Ti₃C₂N (C2/m, #12), substitutional Mo on the Ti site (site 2 of 2), 1-in-15 replacement | r²SCAN | substitution energy 2.29 eV
Y₄N₃ (I4/mmm, #139) | PBEsol | volume 16.5 Å³/atom
hexagonal MnCoGe (P63/mmc), Fe substituting for Mn, 16.7% Fe | HSE06 | density of states within about 0.4 eV of the Fermi level 0.319 states/eV per atom | spin polarisation near the Fermi level -17.88 % | net spin moment of the cell 27.49 μB | largest spin moment on one atom 3.984 μB
AgBS₂ (C2/c, #15), (001)-oriented surface, 11.6 Å slab | PBEsol | ionization potential 5.94 eV
VZrSe₄ (P2/m, #10) | HSE06+D3(BJ) (remark: doubtful: it includes the strain energy of another functional's geometry) | formation energy -1.12 eV/atom
TiCu3Al2 (P63/mmc), Zn substituting for Al, 1 in 12 | r²SCAN | lattice constant a 4.100 Å | lattice constant c 11.10 Å | mean distance from the doped site to its 7 nearest neighbours 2.514 Å | change in volume per atom -0.116 %
Ga₂PdHf₆ (P6̄2m, #189), (101̄0)-oriented surface, 20.2 Å slab | r²SCAN | density of states within about 0.2 eV of the Fermi level 0.891 states/eV per atom
ordered NbRhAs₀.₂₅P₀.₇₅ (Pm, #6) | PET-MAD-S 1.6 (machine-learned potential) | volume 14.6 Å³/atom
Ga₅Co₂Hf (I4/mmm, #139) | MACE-MPA-0 (machine-learned potential) (remark: without LO-TO splitting) | highest zone-center phonon 251 cm-1
Zr₂BN (Cmcm, #63), (001)-oriented surface, 8.0 Å slab | r²SCAN | mean distance to the nearest neighbour 2.085 Å | distance between the film's outermost nuclei 6.596 Å | shortest distance between two atoms 1.732 Å
HfNiP₂ (P4/nmm, #129) | HSE03 | density of states within about 0.4 eV of the Fermi level 0.286 states/eV per atom
orthorhombic antiperovskite Sr₃SiO | PBEsol | formation energy -1.39 eV/atom